Computed values

hexagonal TiPt2CoGe2 (space group P-6m2) by DFT-PBEsol -> E_f -0.28 eV atom⁻¹
TaNi7 (space group Fm-3m) by revTPSS (remark: doubtful: it includes the strain energy of another functional's geometry) -> E_f -0.11 eV atom⁻¹
monoclinic HgSnAs (space group C2) by DFT-r2SCAN -> E_f 0.11 eV atom⁻¹
rhombohedral La2S2Se (space group R-3m) by rMS-RPBEl (remark: doubtful: it includes the strain energy of another functional's geometry) -> E_f -2.04 eV atom⁻¹
Hf4ZrS9Se (space group P3m1) by SevenNet-l3i5+D3(BJ) (machine-learned potential) -> E_f -1.65 eV atom⁻¹
LiAu2F6 (space group P321) by PBEsol+D3(BJ) (remark: doubtful: it includes the strain energy of another functional's geometry) -> E_f -1.17 eV atom⁻¹
orthorhombic Zr4AlCN4 (space group Imm2) by DFT-PBEsol -> E_f -1.53 eV atom⁻¹
orthorhombic Ni2Te (space group Cmcm) by r2SCAN+rVV10 -> E_f -0.06 eV atom⁻¹
C40 CrSi2 (space group P6222) by DFT-PBEsol (remark: doubtful: it includes the strain energy of another functional's geometry) -> E_f -0.47 eV atom⁻¹; vs measured: formation enthalpy -23.1 kcal/mol (298 K)
monoclinic Li7Ni3 (space group C2/m) by DFT-PBEsol -> E_f 0.12 eV atom⁻¹
monoclinic MgHg2S3 (space group Cm), Cm configuration by SevenNet-l3i5 (machine-learned potential) -> E_f -0.54 eV atom⁻¹
BaCa2Ag2Ga2 (space group R-3m) by SCAN+rVV10 (remark: doubtful: it includes the strain energy of another functional's geometry) -> E_f -0.39 eV atom⁻¹
cubic ScAgIn2 (space group Fm-3m) by WC -> E_f -0.24 eV atom⁻¹
tetragonal ErOCl by DFT-r2SCAN (remark: doubtful: the cell isn't fully relaxed) -> E_f -3.17 eV atom⁻¹; vs measured: ErOCl (phase not stated): formation enthalpy -991 kJ/mol (298 K)
1T-palladium diselenide by TM -> E_f -0.27 eV atom⁻¹
tetragonal Pb2CdS3 (space group I4/mmm) by DFT-PBEsol -> E_f -0.53 eV atom⁻¹